Calculated properties

gas-phase dissociation Ru(cod)(CO)2 → Ru(CO)2 + cod, cod: 1,5-cyclooctadiene by r2SCAN-D4//ωB97X-D3(BJ) (remark: not checked against measurements) => bond dissociation energy at 0 K 2.89 eV
β-Si3N4(0001) terminated with 6.0 NH2/nm² and 6.0 NH/nm², etch step (*N)2(*NH)SiF + H(g) → (*N)2SiF• + *NH2 (H• breaking the Si-N back bond (to *NH), from the N side), periodic surface cell, 1.50 nm² in area by HSE06-D3(BJ)//r2SCAN+rVV10 with a ωB97M-V cluster correction (remark: not checked against measurements) => adsorption energy before reaction (negative if bound) 0.02 eV